DFT results

Q: What does r2SCAN molecular dynamics give for the recoil ejection of W from the surface of bare W(110) (kick along the outward normal to the W atom, which has 10 W-W bonds to the surface and is outermost, 0.85 nm² cell at 0 K, one trajectory after a recoil of 11.18 eV)?
A: The rise of the W (at 159.03 fs) is 3.51 Å, the rise of the W (at 207.03 fs) is 4.03 Å and the rise of the W (at 261.03 fs) is 4.54 Å.